Computed values

Crystal  Space group  Theory  DOS near EF (about ±0.2 eV) [states/eV per atom]
hexagonal platinum monogermanide  P6₃/mmc  GGA-PBEsol  0.436